Calculated properties

- ordered Ba0.5Ca0.5O [P4/mmm, #123]: DFT-PBEsol (remark: doubtful: two programs disagree under PBEsol) mixing energy relative to BaO and CaO in the Fm-3m structure 202.1 meV/atom
- ordered Ba0.75Ca0.25O [Pm-3m, #221]: DFT-r2SCAN (remark: doubtful: two programs disagree under PBEsol) mixing energy relative to BaO and CaO in the Fm-3m structure 128.6 meV/atom